Computed values

HSE06 at r2SCAN's lattice predicts that interstitial hydrogen (Hᵢ) in diamond (C) (trigonal D3d center with net charge -1) has a mean H–C distance (defect H to 2 C neighbours) of 1.165 angstrom.